AlGaTeSe, two-dimensional (2D) nanosheet
functional: DFT-PBE
E_mix (reference: Al2TeSe and Ga2TeSe sheets of the same type): -12.96 meV atom⁻¹

AlGa3Te2Se2, two-dimensional (2D) nanosheet
functional: DFT-r2SCAN
remark: doubtful: it includes the strain energy of another functional's geometry
E_mix (reference: Al2TeSe and Ga2TeSe sheets of the same type): 12.59 meV atom⁻¹

Al4Ga2Te3Se3, two-dimensional (2D) nanosheet
functional: DFT-PBE
remark: doubtful: the cell and its end members may not have kept one structure
E_mix (reference: Al2TeSe and Ga2TeSe sheets of the same type): -10.54 meV atom⁻¹